Calculated properties

## diamond-cubic Ge [Fd-3m], In on Ge's site next to interstitial Li, at the measured lattice, charge 0, atom: Ge with 3 Ge at 2.43 to 2.46 Å, 1 In at 2.60 Å and 1 Li at 2.85 Å, 2.6 Å from the defect
r2SCAN meta-GGA results
Bader charge of Ge (ground state): -0.19 e
change in the Bader charge of Ge (from the perfect crystal): -0.19 e